First-principles data

compound  space group  theory  reflectance (450 nm) [%]  reflectance (550 nm) [%]  reflectance (633 nm) [%]  reflectance (650 nm) [%]
orthorhombic Ti2Ga3  Fdd2, No. 43  DFT (r2SCAN)  47  48  53  53
rhombohedral Fe6CoPd  R-3m, No. 166  DFT (r2SCAN)  52  59  58  58
tetragonal RuIr5  P4/mmm, No. 123  DFT (r2SCAN)  74  74  75  75
LaY3P4  Cmmm  DFT (r2SCAN)  34  33  35  36